the gas-phase dissociation IrOI2 → IrOI + I by r2SCAN-D4//ωB97X-D3(BJ) (remark: not checked against measurements; includes a large, rough spin-orbit shift; a ground state's spin is unsure) -> bond strength (BDE, 0 K) 2.52 eV